First-principles data

- Sn_Ga defect near the interface between amorphous HfO₂ and the amorphous InGa₃Zn₂O₈ beneath it, 5-coordinated site (all O) in amorphous InGa₃Zn₂O₈, 1.4 Å away from interface 1: HISS (remark: one site in one model; shallow levels aren't counted; includes a wider rearrangement of the stack; a lower state of another sort isn't counted) stable charge across the gap of amorphous InGa3Zn2O8 1 e
- In interstitial near the amorphous Al₂O₃/amorphous InGa₃Zn₂O₈ interface, 1.0 Å into the amorphous Al2O3 from interface 1, bonded to 4 O at charge +3: TASK (remark: one site in one model; shallow levels aren't counted; includes a wider rearrangement of the stack; the defect moves or rebonds away from this site) stable charge across the gap of amorphous InGa3Zn2O8 3 e